Simulation summary

Within DFT-r2SCAN, the Zr5S8(0001) surface (space group R-3m) (Zr termination above 3 S) is found to have a work function of 2.56 eV.
Within DFT-r2SCAN, the Y2IrAgC(110) surface (space group P4/mmm) (half a layer of Y termination above IrAgC) is found to have a work function of 2.83 eV.
Within DFT-r2SCAN, the FeCoAl(0001) surface (space group P3m1) (Al termination above Co) is found to have a work function of 4.09 eV.
Within DFT-r2SCAN, the (100) surface of Ti4NbBi4 (space group I4/m) (ending in Bi over Ti) is found to have a work function of 4.14 eV.
The (100) surface of PrAu2In (space group Fm-3m) (ending in half a plane of Au over PrIn) was studied in DFT-r2SCAN, where its work function equals 4.21 eV.
the Mg2Ir5GaB2(110) surface (space group P4/mbm) (half a layer of Ga termination above MgIr2) was studied in DFT-r2SCAN, where its work function equals 4.46 eV.
the Zr4CN3(100) surface (space group Pm-3m) (Zr2CN termination above Zr2N2) was studied in DFT-r2SCAN, where its work function equals 2.73 eV.
the SmAuAl(101) surface (space group Pnma) (Sm2Au termination above Al) was studied in DFT-r2SCAN, where its work function equals 2.99 eV.
The (10-11) surface of Ba3MnN3 (space group P63/m) (ending in Ba over Ba and N) was studied in DFT-r2SCAN, where its work function equals 2.21 eV.
the BaAgAuBi2(001) surface (space group P2_1/m) (half a layer of Ag termination above 2 Bi) was studied in r2SCAN+rVV10, where its work function equals 4.43 eV.
the Ti6C5(001) surface (space group C2/m) (half a layer of C termination above 3 Ti) was studied in DFT-r2SCAN, where its work function equals 4.97 eV.
the Sr2Pt2Cd(101) surface (space group Immm) (half a layer of Cd termination above Sr) was studied in DFT-r2SCAN, where its work function equals 2.73 eV.